Simulation summary

Compound & Symmetry & Case & Theory & Remark & Result \\
\hline
amorphous InGaO_x (In/Ga = 1/2) & - & In atom (bonded to 5 O; 3.94 Å from the defect) at interstitial H (charge +1; as a hydroxyl; nearest metals Ga at 2.3 Å, Ga at 2.4 Å, In at 2.8 Å, Ga at 3.0 Å and Ga at 3.0 Å) & DFT-r2SCAN & not checked against measurements; a learned potential made the glass; without the cell's charged background, about 0.2 eV higher per unit of positive charge; with the core hole its sign may differ & In 1s binding energy shift without final-state effects, relative to the In average in the defect-free film 0.37 eV; initial-state In 1s core-level binding energy shift relative to the same atom in the defect-free structure 0.13 eV \\
amorphous GaZnO_x (Ga/Zn = 5/1) & - & nearest metal to an H on metal at an O vacancy holding one H (charge -1; with two electrons trapped on metals) & r²SCAN ΔSCF & not checked against measurements; a learned potential made the glass & Zn 2p ΔBE spread (1σ over the 4 selected sites that are Zn) 0.20 eV \\
Ta(CH$_3$O)$_4$(NH$_2$)* dissociation to Ta(CH$_3$O)$_4$(NH)* + H* over ε-TaN(10$\bar{1}$1) with N termination & - & - & optB88-vdW//rev-vdW-DF2 & the same calculation in rev-vdW-DF2 missed its lab check; a bond is so stretched that an adsorbate may be little more than its pieces & forward activation barrier from the adsorbed reactant 1.16 eV \\
4H-SiC & - & V$_{C}$-Sc$_{Si}$ associate, 4H polytype, charge 0, spin 1/2, on the hexagonal site of C and the quasi-cubic site of Si, about Cs symmetry, nucleus: Sc with 4 C at 2.13 to 2.91 Å, part of the defect, 2.84 Å from the atom with the most spin & DFT-HSE06 & not checked against measurements & e²qQ/h of ⁴⁵Sc -6.75 MHz; quadrupolar asymmetry parameter η$_Q$ 0.74 \\
α-cristobalite SiO2(101) with 4.9 single silanols per nm² & - & reaction O-H* + Co(EtCp)2 → O-Co(EtCp)* + EtCpH (first ligand exchange), 1.63 nm² cell & r²SCAN+rVV10 & this method missed its lab check on barriers; a spin crossing wasn't calculated & activation energy with respect to the adsorbed reactant 1.27 eV; ΔE‡ measured from the infinitely separated reactants 0.37 eV; E$_b$,rev referenced to the adsorbed products 0.59 eV \\
perovskite CaTiO$_3$ with 1 Ca replaced by La and 1 Ti by Sc in a supercell of 8 formula units & - & one quasi-random cell, stress-free, space group P1, pseudocubic axes a ≤ b ≤ c & PBEsol on r²SCAN+rVV10 geometries & not checked against measurements & average a-axis dynamical effective charge of titanium 6.67 e; mean Ti BEC along b 6.58 e; mean Ti Born charge Z* parallel to the c axis 6.53 e; average a-axis dynamical effective charge of scandium 4.82 e; mean Sc BEC along b 4.83 e; mean Sc Born charge Z* parallel to the c axis 4.93 e \\
wurtzite AlN & P6$_3$mc, No. 186 & Ca$_{Al}$-B$_{Al}$ associate, charge 0, spin 1/2, about Cs symmetry, nucleus: Al with 4 N at 1.88 to 1.90 Å, 4.59 Å from the atom with the most spin, mean of 2 alike & r²SCAN on HSE06 geometries & - & ²⁷Al nuclear quadrupole coupling constant (NQCC) 0.99 MHz; Voronoi spin population of the atom 0.004 electrons \\
amorphous InGaO_x (In/Ga = 1/1) & - & Ga atom (bonded to 5 O at 1.86 to 2.13 Å), defect-free, quenched sample 6 & r²SCAN with semicore states & such values missed their lab check; a learned potential made the glass & quadrupole interaction constant C_Q of the ⁷¹Ga nucleus 13.6 MHz \\
bare Cu(111) & - & O atom (bonded to H and O, and to Cu of the surface) of intact adsorbed HO2, coverage 1.14 per nm² & r²SCAN on r²SCAN+rVV10 geometries & at best metastable, as a reacted form is lower & initial-state Bader charge of O (no core hole) -0.71 e; q$_{Bader}$(O) with the core hole (hole charge included) -0.60 e; Bader electrons gained by the adsorbate upon core-hole creation (overestimates the charge transfer) 0.81 \\
MoO$_2$/Mo(321) & - & 1.11 nm² cell & RPBE//rev-vdW-DF2 & not checked against measurements; lies above a mixture of thinner and denser layers in rev-vdW-DF2 & average E$_{ads}$ at 6.3 adsorbates/nm², negative for exothermic adsorption -5.40 eV \\
reaction Al(EtCp)I* → Al(EtCp)* + I* on Al-terminated NiAl(100) & - & - & r²SCAN+rVV10//rev-vdW-DF2 & this method puts whole depositions too far uphill; an adsorbate's ring lies on the surface, and has nearly left its metal & reaction energy with each species adsorbed separately -0.35 eV \\
HfZrO4 & Pc & Sc on Hf's site next to W on Hf's site, polar orthorhombic phase, Hf and Zr in alternate (001) planes, charge 0, spin 1/2, about C1 symmetry, nucleus: Hf with 7 O at 2.03 to 2.26 Å, 3.8 Å from the atom with the most spin & DFT-HSE06 & hardly checked against measurements for such a metal; the isotropic part lacks core polarization & ¹⁷⁷Hf A-tensor eigenvalue of smallest magnitude 2.57 MHz; ¹⁷⁷Hf principal hyperfine coupling constant (middle by magnitude) 2.70 MHz; ¹⁷⁷Hf principal hyperfine coupling constant (largest in magnitude) 3.54 MHz \\
β-Si3N4(0001) with 6.0 NH2 and 6.0 NH per nm² & - & etch step (*N)SiF3 + CHF3(g) → *N(CHF2) + SiF4(g) (CHF3 breaking the last Si-N back bond; once the site has reacted with 2 HF), 1.50 nm² cell & transition-state theory on r²SCAN+rVV10 & this method missed its lab check on barriers & log10 of the rate of passage through the TS in s⁻¹ per free site from the gas-phase reactant at 1 Torr and 25 °C -46.4; log10 of the rate of passage through the TS in s⁻¹ per free site from the gas-phase reactant at 1 Torr and 250 °C -26.2; log10 of the rate of passage through the TS in s⁻¹ per free site from the gas-phase reactant at 1 Torr and 600 °C -15.2; base-10 logarithm of the first-order rate constant in s⁻¹ for reaction of the adsorbed reactant at 25 °C -42.7; base-10 logarithm of the first-order rate constant in s⁻¹ for reaction of the adsorbed reactant at 250 °C -19.8; base-10 logarithm of the first-order rate constant in s⁻¹ for reaction of the adsorbed reactant at 600 °C -7.5 \\
hydroxylated α-Al$_2$O$_3$(0001) slab bearing 15.3 bridging OH per square nanometer of surface & - & loss peak (mostly the O-H stretch of hydrogen-bonded OH bonded to two Al; the lower in wavenumber of 2 such) in the infrared difference spectrum (after less before, reacting groups only, field normal to the surface, 20 cm-1 line width) of the step O-SiMe3* + ZnEt2 → O-ZnEt* + SiMe3Et (earlier: SiMe3(NMe2) binds at O-H and loses NMe2 as HNMe2), 1.4 nm² cell & r²SCAN+rVV10 & not checked against measurements; the product may have lower forms & IR intensity loss per cell (equivalent single line of the same peak height) 4.0 km/mol \\
non-crystalline In$_2$O$_3$ & - & In atom (bonded to 5 O; 3.97 Å from the defect) at an O vacancy (charge 0; the missing O was bonded to 4 In; nearest metals In at 1.8 Å, In at 1.9 Å, In at 2.2 Å, In at 2.9 Å and In at 3.5 Å) & LAK on r²SCAN geometries & such values missed their lab check, which had only other elements; a learned potential made the glass; it may ionize in a larger cell; the sign means little, as η is near 1 & QCC C_Q for In-115 112 MHz \\
3C-GaP & - & Te$_{P}$-O$_{P}$ associate, charge +1, spin 1/2, about C1 symmetry, nucleus: P with 4 Ga at 2.32 to 2.37 Å, 2.37 Å from the atom with the most spin & PBEsol on HSE06 geometries & this charge is never the stable one & Voronoi spin population of the atom 0.050 electrons \\
ZrSiO4 & I41/amd & vacancy of O, net spin 0 μB at charge +2 and 1 μB at charge +1 & HISS & one charge is never the lowest (negative U); such values missed their lab check & vertical emission energy for radiative capture of an electron by the defect in charge state +2 1.26 eV; optical ionization energy (vertical) for electron detrapping from charge +1 5.88 eV; vertical emission energy for radiative capture of a hole by the defect in charge state +1 1.54 eV; optical ionization energy (vertical) for hole detrapping from charge +2 6.16 eV \\
Ru & P6$_3$/mmc, No. 194 & in biaxial tension in (11-20), equal strains in the plane, free along its normal & DFT-PBEsol & past the first instability in r2SCAN & true stress averaged over the two in-plane directions at ε$_{biax}$ = 8% 40.7 GPa; true stress averaged over the two in-plane directions at ε$_{biax}$ = 10% 45.5 GPa; true stress averaged over the two in-plane directions at ε$_{biax}$ = 12% 48.5 GPa; true stress averaged over the two in-plane directions at ε$_{biax}$ = 14% 49.6 GPa; true stress averaged over the two in-plane directions at ε$_{biax}$ = 15% 49.4 GPa; true stress averaged over the two in-plane directions at ε$_{biax}$ = 16% 46.0 GPa \\
gaseous W(CO)4(py)⁺ & - & doublet, cation of: tetracarbonyl(pyridine)tungsten & ωB97X-D3(BJ) & - & maximum bond angle θ(C-W-N) 146 degrees \\
the reaction W(cyclo[CCHCHCHCHCH])* → W* + cyclo[CCHCHCHCHCH]* on Si-terminated tetragonal WSi2(112) precovered with 14.5 Si per nm² & - & 1.24 nm² cell & harmonic transition-state theory on rev-vdW-DF2 & this method missed its lab check on clean surfaces' barriers; an adsorbed state may be short-lived; the surface itself rearranges; the layer rearranges into a lower form than its reference; the search may have missed a lower arrangement of the layer & log10 of the reverse rate constant in s⁻¹ at 300 °C, per site at unit coverages 3.5 \\
amorphous InZnO_x (In/Zn = 5/1) & - & O atom (bonded to 4 In at 2.07 to 2.41 Å), defect-free, quenched sample 5 & LAK on r²SCAN geometries & such values missed their lab check; a learned potential made the glass; the sign means little, as η is near 1 & ¹⁷O quadrupole coupling constant (C_Q) 2.48 MHz \\
layered hexagonal GaN alloyed with Fe (4.17% of the cation sublattice), flat layers imposed & - & stress-free, one quasi-random Ga46Fe2N48 cell & r²SCAN+rVV10 & not checked against measurements & total energy difference with respect to the wurtzite phase 470.4 meV per formula unit \\
m-ZrO$_2$ & - & Si$_{Zr}$-C$_{O}$ associate, charge -1, spin 1/2, on the O site with 4 Zr at a mean 2.21 Å, about C1 symmetry, nucleus: Si with 3 O at 1.66 to 1.73 Å and 1 C at 1.86 Å, part of the defect, 1.86 Å from the atom with the most spin & DD-PBE0 on HSE06 geometries & this charge is never the stable one; the isotropic part lacks core polarization & isotropic HFCC of ²⁹Si 43.7 MHz; b(²⁹Si) (A∥ = a + 2b) -1.40 MHz \\
wurtzite GaN & - & Sn$_{Ga}$-Fe$_{Ga}$ associate, charge 0, spin 2, about Cs symmetry, nucleus: Ga with 4 N at 1.92 to 1.96 Å, 3.26 Å from the atom with the most spin, mean of 2 alike & DD-PBE0 on HSE06 geometries & the isotropic part lacks core polarization & isotropic hf interaction constant a of ⁶⁹Ga 4.94 MHz; anisotropic part (A∥ − a$_{iso}$)/2 of the ⁶⁹Ga hyperfine interaction 0.62 MHz \\
bare β-Ga$_2$O$_3$(010) & - & ordered monolayer of the alcohol C12H26O (R-OH → RO* + H*, R = dodecyl, H* on a surface anion), 2.91 molecules per nm², 2 per cell & rev-vdW-DF2 & this kind of calculation missed its lab check; such tilts were far too large & average chain tilt angle with respect to the surface normal 59.5 degrees \\
rhombohedral (R3m) InGaZnO$_4$ in which 1.56% of the O is replaced by Se ([Se] = 7.7×10²⁰ cm⁻³) & - & crystal with Ga and Zn in separate layers, periodic array of neutral dopants, site beside 1 Ga and 3 Zn, at the undoped r2SCAN lattice, site symmetry 3m, no spin-orbit coupling & DFT-r2SCAN & not checked against measurements; another form is close in energy, and other methods may prefer it & calculated gap between occupied and unoccupied bands of the doped supercell at the sampled k-points 1.355 eV \\
rutile SnO2 & P42/mnm & Ag on Sn's site, charge 0, spin 1/2, about C2h symmetry, nucleus: O with 1 Ag at 2.02 Å and 2 Sn at 2.08 Å, 2.02 Å from the atom with the most spin, mean of 2 alike & r²SCAN on HSE06 geometries & in a test radical the isotropic part was over 25% off the all-electron value & isotropic hyperfine interaction with the oxygen-17 nucleus -21.5 MHz; ¹⁷O dipolar hyperfine coupling T (A∥ = a$_{iso}$ + 2T) -5.55 MHz \\
polar orthorhombic (Pca21) HfO2 with Nd on 6.25% of the cation sites and compensating vacancies on 1.56% of the O sites & - & (111) film at -2% biaxial strain, one quasi-random Hf30Nd2O63 cell, uniform polarization reversal through the tetragonal structure & DFT-r2SCAN & the same calculation in r2SCAN+rVV10 missed its lab check; real films switch at far lower fields & forward-switching intrinsic E$_c$, from the steepest gradient of the energy–polarization path 9.2 MV/cm; intrinsic coercive field from the maximum slope of the switching path, backward 8.1 MV/cm \\
gas-phase ligand-exchange reaction YCl$_3$ + SiH$_2$Cl$_2$ → YHCl$_2$ + SiHCl$_3$ & - & - & ωB97M-V//ωB97X-D3(BJ) & - & Eckart tunnelling correction κ for the highest-energy TS at 100 °C 1; Eckart tunnelling correction κ for the highest-energy TS at 200 °C 1; Eckart tunnelling correction κ for the highest-energy TS at 300 °C 1; Eckart tunnelling correction κ for the highest-energy TS at 400 °C 1 \\
amorphous In-Ga-Zn oxide (In:Ga:Zn = 3:1:2) & - & O atom (bonded to 3 In and 1 Zn; 2.88 Å from the defect) at interstitial H (charge -1; as H on metal; nearest metals Zn at 1.7 Å, In at 1.9 Å, In at 2.2 Å, In at 2.8 Å and In at 3.2 Å) & HSE06 on r²SCAN geometries & such values missed their lab check; a learned potential made the glass; usually not the lowest form at this charge & ¹⁷O quadrupole coupling constant (C_Q) -3.97 MHz \\
interstitial hydrogen in amorphous indium tin oxide (In:Sn = 5:1) & - & 155-atom sample no. 3 & DFT-r2SCAN & a learned potential made the glass; not checked against measurements; the RPA puts such levels lower in energy & position of the (+1/-1) defect level below the bottom of the conduction band (energetically most favourable site for each charge, hydride centres only at -1) -1.45 eV; depth of the thermodynamic transition level ε(+1/-1) below the CBM, using the most stable site for each charge -0.99 eV \\
luzonite-type Ga$_{0.75}$Al$_{0.25}$As & - & Pd$_{Ga}$ defect, an ordered alloy & DFT-HSE06 & less sure for a partly filled d or f shell & ε(+/0) − E$_v$ 0.24 eV; E$_c$ − ε(+/0) 1.44 eV; ε(0/-) − E$_v$ 0.64 eV; E$_c$ − ε(0/-) 1.03 eV; ε(-/2-) − E$_v$ 1.14 eV; E$_c$ − ε(-/2-) 0.53 eV \\